* (110)-oriented Zn₄Ni surface in P2₁3, no spin: r²SCAN WF 4.5 eV
* FeB₂ (iron diboride) in Pnma: HSE BTE-calculated a-axis lattice thermal conductivity κL at T = 300 K at the HSE06 level 55.05 W/m-K, lattice thermal conductivity along the b axis at 300 K from the Boltzmann transport equation with HSE06 57.29 W/m-K, HSE06 lattice thermal conductivity κ_lat in the c direction at 300 K from the phonon Boltzmann equation 52.63 W/m-K, Λ50 at 300 K (phonon BTE, HSE06) 78.6 nm, HSE06-BTE average κ_lat at 300 K with no isotope scattering 57.90 W/m-K, four-phonon scattering fraction for heat-carrying phonons at 300 K (BTE, HSE06) 1.8 %